Simulation summary

crystal; symmetry; method; harmonic mean of the directional hole effective masses [mₑ]
MoSeTe; P-3m1; RPBE; 1.001